[r2SCAN+rVV10] Zn_3/GaAs(110) (clean surface), minimum-energy surface-parallel geometry (remark: may include a change of the surface itself): min. d(Zn–Zn), intracluster = 2.50 Å, closest contact with a surface As atom = 2.45 Å, net Bader charge of the cluster = 0.85 e, net spin magnetisation of the cluster by Hirshfeld partitioning = 0.0 μ_B, adhesion energy of the cluster to the support, without cluster relaxation energy (positive = attractive) = 3.12 eV